Computed values

* alpha-Bi$_{2}$Sn$_{2}$O$_{7}$ (space group Cc, #9): r²SCAN ρ$_{calc}$ 8.24 g/cc, signed distance to the hull of all other phases (positive above) -32 meV atom⁻¹, E$_{coh}$ 4.42 eV atom⁻¹
* Hg3In2O6 (space group C2/m), no spin: r²SCAN ρ$_{calc}$ 8.63 g/cc, E$_{coh}$ 3.07 eV atom⁻¹
* Li$_{2}$ZnGaAlS$_{5}$ (space group C2, #5): r²SCAN+rVV10 ρ$_{calc}$ 2.86 g/cc, signed distance to the hull of all other phases (positive above) 15 meV atom⁻¹, E$_{coh}$ 3.95 eV atom⁻¹
* K2PdS (space group P63/mmc): r²SCAN ρ$_{calc}$ 3.21 g/cc, E$_{coh}$ 2.94 eV atom⁻¹
* Hf$_{5}$FeSb$_{2}$ (space group I4/mcm, #140): r²SCAN ρ$_{calc}$ 12.07 g/cc, signed distance to the hull of all other phases (positive above) 18 meV atom⁻¹, E$_{coh}$ 5.64 eV atom⁻¹, electronic density of states at the Fermi level N(E$_{F}$) 0.74 per eV per atom
* Lu$_{4}$Si$_{6}$P$_{3}$N$_{17}$ (space group Cm, #8): r²SCAN ρ$_{calc}$ 5.48 g/cc, signed distance to the hull of all other phases (positive above) 86 meV atom⁻¹, E$_{coh}$ 5.87 eV atom⁻¹
* KHf$_{2}$BTe$_{2}$ (space group P$\bar{3}$m1, #164): r²SCAN ρ$_{calc}$ 7.76 g/cc, signed distance to the hull of all other phases (positive above) 145 meV atom⁻¹, E$_{coh}$ 4.93 eV atom⁻¹, electronic density of states at the Fermi level N(E$_{F}$) 0.20 per eV per atom
* Mg$_{5}$In$_{4}$Ga$_{4}$Se$_{17}$ (space group I$\bar{4}$, #82): r²SCAN+rVV10 ρ$_{calc}$ 4.58 g/cc, signed distance to the hull of all other phases (positive above) 36 meV atom⁻¹, E$_{coh}$ 3.51 eV atom⁻¹
* Hg$_{7}$Zn$_{8}$MnSe$_{8}$S$_{8}$ (space group R3m, #160): r²SCAN+rVV10 ρ$_{calc}$ 6.30 g/cc, signed distance to the hull of all other phases (positive above) 77 meV atom⁻¹, E$_{coh}$ 2.72 eV atom⁻¹
* Cs$_{16}$Cd$_{8}$OTe$_{15}$ (space group Pmn2$_{1}$, #31): r²SCAN+rVV10 ρ$_{calc}$ 4.76 g/cc, signed distance to the hull of all other phases (positive above) 22 meV atom⁻¹, E$_{coh}$ 2.68 eV atom⁻¹
* Co3RuAl4 (space group Im-3m): r²SCAN ρ$_{calc}$ 6.77 g/cc, signed distance to the hull of all other phases (positive above) -2 meV atom⁻¹, E$_{coh}$ 4.95 eV atom⁻¹, electronic density of states at the Fermi level N(E$_{F}$) 0.22 per eV per atom
* ordered TlIn$_{0.75}$Al$_{0.25}$S$_{2}$ (space group Cc, #9): r²SCAN+rVV10 ρ$_{calc}$ 5.59 g/cc, signed distance to the hull of all other phases (positive above) 26 meV atom⁻¹, E$_{coh}$ 3.63 eV atom⁻¹
* Ca4Al6S13 (space group I-43m): r²SCAN ρ$_{calc}$ 1.90 g/cc, signed distance to the hull of all other phases (positive above) 116 meV atom⁻¹, E$_{coh}$ 4.56 eV atom⁻¹
* Cu2CdGeSe2S2 (space group C2): r²SCAN+rVV10 ρ$_{calc}$ 5.26 g/cc, signed distance to the hull of all other phases (positive above) 11 meV atom⁻¹, E$_{coh}$ 3.61 eV atom⁻¹
* CuSeO4 (space group P-1): r²SCAN+U+rVV10 ρ$_{calc}$ 4.78 g/cc, signed distance to the hull of all other phases (positive above) 35 meV atom⁻¹
* CsZr$_{3}$Te$_{2}$ (space group P4/nmm, #129): rev-vdW-DF2 ρ$_{calc}$ 5.66 g/cc, signed distance to the hull of all other phases (positive above) 41 meV atom⁻¹, electronic density of states at the Fermi level N(E$_{F}$) 0.64 per eV per atom
* Y$_{5}$Rh$_{2}$Pt$_{2}$ (space group Pnma, #62): r²SCAN+rVV10 ρ$_{calc}$ 8.58 g/cc, signed distance to the hull of all other phases (positive above) 10 meV atom⁻¹, E$_{coh}$ 6.04 eV atom⁻¹, electronic density of states at the Fermi level N(E$_{F}$) 0.57 per eV per atom
* Ba$_{3}$In$_{2}$As$_{4}$ (space group C2/c, #15): r²SCAN+rVV10 ρ$_{calc}$ 5.42 g/cc, signed distance to the hull of all other phases (positive above) -23 meV atom⁻¹, E$_{coh}$ 3.77 eV atom⁻¹
* TiFeCuSb (space group F$\bar{4}$3m, #216): r²SCAN ρ$_{calc}$ 8.21 g/cc, E$_{coh}$ 3.97 eV atom⁻¹, electronic density of states at the Fermi level N(E$_{F}$) 0.312 per eV per atom
* Cd$_{9}$In$_{14}$GeS$_{32}$ (space group C2/m, #12): r²SCAN ρ$_{calc}$ 4.78 g/cc, signed distance to the hull of all other phases (positive above) 22 meV atom⁻¹, E$_{coh}$ 3.30 eV atom⁻¹
* Ac$_{2}$Ni$_{2}$Ga (space group Immm, #71): r²SCAN ρ$_{calc}$ 9.33 g/cc, signed distance to the hull of all other phases (positive above) 87 meV atom⁻¹, E$_{coh}$ 4.18 eV atom⁻¹, electronic density of states at the Fermi level N(E$_{F}$) 0.77 per eV per atom
* AgCuVO4 (space group Pnma): r²SCAN ρ$_{calc}$ 5.70 g/cc, signed distance to the hull of all other phases (positive above) 11 meV atom⁻¹, E$_{coh}$ 4.79 eV atom⁻¹
* TlTaF$_{8}$ (space group Cmmm, #65): r²SCAN+rVV10 ρ$_{calc}$ 6.43 g/cc, signed distance to the hull of all other phases (positive above) 35 meV atom⁻¹, E$_{coh}$ 4.66 eV atom⁻¹
* BaBe2WN4 (space group P31c): r²SCAN ρ$_{calc}$ 5.94 g/cc, signed distance to the hull of all other phases (positive above) -31 meV atom⁻¹, E$_{coh}$ 5.65 eV atom⁻¹